Simulation summary

## Pd (Fm-3m), dilute Sb solute
r²SCAN results
remark: it replaces Pd
heat of solution with respect to the pure elemental solute: -1.83 eV
heat of solution ΔH_sol at the solubility limit: 0.09 eV
ΔV on adding the solute: 3.7 Å³ per solute atom

## SrMo6S8 (R-3), dilute limit of As doping
r²SCAN results
remark: it replaces S; with a chemical potential of -1.55 eV for the replaced atom
heat of solution with respect to the pure elemental solute: -0.02 eV